DFT results

Calculations on VMnP (space group P4/nmm, No. 129) with GGA-PBE yield a magnetic moment per atom of 0.4 μB/atom.
Calculations on a Br dopant on a Cl site (Br_Cl) in H4MnO2Cl2 (space group C2/m, No. 12) (1 of 8 replaced) with PBEsol+U (remark: not the ground state) yield a total spin moment per cell of 20 μB and a maximum site-projected spin moment of 4.668 μB.